DFT results

Q: What does rev-vdW-DF2 with HSE06 band edges give for Se on C's site in 3C-SiC (F-43m) (with the pure elements as reservoirs) (remark: not converged with the cell's size; not checked against measurements)?
A: The formation energy ΔE_f with the Fermi level at the center of the bandgap is 2.63 eV and the stable charge state q at midgap E_F is 2 e.

Q: What does rev-vdW-DF2 with HSE06 band edges give for Wᵢ in aluminium nitride (μ_i = μ_i(pure element) for every species) (remark: a lower state may be missing; an unsure finite-size correction; not checked against measurements)?
A: The formation energy ΔE_f with the Fermi level at the center of the bandgap is 10.68 eV and the stable charge state q at midgap E_F is 2 e.

Task: estimate the HSE06 result for B(Si) in GeSi₃ (P-4m2, No. 115) (chemically ordered alloy, 1c lattice site, 4-fold coordinated by Si at an average of 2.36 Å, atoms exchanged with the pure elemental phases) (remark: not checked against measurements).
Answer: formation energy ΔE_f with the Fermi level at the center of the bandgap 0.73 eV, stable charge state q at midgap E_F -1 e and formation energy in the -1 charge state with the Fermi level at the valence band maximum 1.19 eV

Q: What does rev-vdW-DF2 with HSE06 band edges give for Se(O) in disilicon dinitride oxide (Cmc2₁, No. 36) (μ_i = μ_i(pure element) for every species) (remark: not converged with the cell's size; not checked against measurements)?
A: The formation energy ΔE_f with the Fermi level at the center of the bandgap is 4.87 eV and the stable charge state q at midgap E_F is 0.00 e.